Simulation summary

crystal & theory & shortest C–Rh bond length between adsorbate and surface [Å] & shortest O–Rh bond length between adsorbate and surface [Å] & longest C-C bond length in the adsorbate [Å] & C–O bond length in the adsorbate [Å] \\
\hline
CH2C(O)CHC(CH2)O adsorbed on Rh(100) & rev-vdW-DF2 & 2.12 & 2.15 & 1.46 & 1.34 \\